Calculations on B on Si's site next to P on Si's site in alpha-quartz SiO2 (P3221) (in its lowest form at each charge) with HSEsol (remark: the supercell may bias an open shell's anisotropy; not checked against measurements) yield a lowest eigenvalue of the elastic dipole tensor in charge state +1, with the Fermi level at the VBM (positive for lattice expansion) of -8.4 eV, a middle of the three eigenvalues of the elastic dipole P, charge state q = +1, Fermi level pinned at the VBM, P > 0 for expansion of -5.5 eV and a largest principal elastic dipole component, q = +1, Fermi level referenced to and set at the VBM (positive sign for lattice dilation) of -1.8 eV.
Calculations on P at the (21-31) twin interface of hcp Ru (substitutional at a Ru site 0.9 Å from the GB plane, one solute per 0.93 nm²) with DFT (r2SCAN) (remark: this method missed its lab check) yield a ΔE_seg (bulk Ru substitutional reference, negative = exothermic segregation) of -1.84 eV.
With harmonic transition-state theory on optB88-vdW//rev-vdW-DF2, we obtain for Ta(CH3C(CH2)CH3)Br4* → TaBr4* + CH3C(CH2)CH3* on the Al-terminated Al3Ta(110) surface (remark: the same calculation in rev-vdW-DF2 missed its lab check on barriers) a decadic logarithm of the forward rate coefficient in s⁻¹ at 200 °C of 8.4, a decadic logarithm of the forward rate coefficient in s⁻¹ at 300 °C of 9.2, a decadic logarithm of the forward rate coefficient in s⁻¹ at 400 °C of 9.8 and a log10 of the reverse rate coefficient in s⁻¹ per surface site at 300 °C, for unit coverages of the reacting species of -0.6.
With RPBE, we obtain for aluminum-on-palladium-site plus palladium monovacancy pair in cubic AlPd (No. 198) (remark: the same calculation in r2SCAN missed its lab check on diffusion in compounds) an E_f,eff (300 °C, stoichiometric composition) of 2.83 eV.
Calculations on the loss of CH3* from Al(CH3)* to leave Al* on the Mo(111) facet with harmonic transition-state theory on r2SCAN+rVV10//rev-vdW-DF2 (remark: the same calculation in rev-vdW-DF2 missed its lab check on barriers) yield a decadic logarithm of the forward rate coefficient in s⁻¹ at 200 °C of 9.9, a decadic logarithm of the forward rate coefficient in s⁻¹ at 300 °C of 10.5, a decadic logarithm of the forward rate coefficient in s⁻¹ at 400 °C of 11.0 and a log10 of the reverse rate coefficient in s⁻¹ per surface site at 300 °C, for unit coverages of the reacting species of 8.5.
With DFT-LDA, we obtain for wurtzite GaN with 25% Sr and 25% Ge on the cation sublattice (zero stress, one Ga24Sr12Ge12N48 special quasirandom structure (SQS)) (remark: not checked against measurements; the gap is narrow, which makes responses unsure) a static dielectric tensor component ε11 = ε22 at constant strain (3 ∥ c) of 12.91 and an ε33^S (static) of 14.22.
Calculations on the Pt(111)/wz-Al0.67Sc0.33N(0001)/Pt(111) heterostructure under short-circuit conditions (8 cation planes thick, ordered alloy with zigzag chains of the rarer cation, fcc Pt strained to fit the film, abrupt single-domain model, with Si in place of all the outermost cations at its top interface, polarized toward the top interface) with RPBE on r2SCAN+rVV10 geometries (remark: not checked against measurements; an electrode reconstructed) yield an n-type Schottky barrier shift at the top interface with respect to the stoichiometric case of 0.21 eV.
Calculations on a Cl dopant on an O site in C-type Sc2O3 with DFT (r2SCAN) yield a Bader charge on Cl for defect charge state q = +1 of -0.73 e, a Bader charge on Cl for defect charge state q = 0 of -0.74 e and a Bader charge on Cl for defect charge state q = -1 of -0.75 e.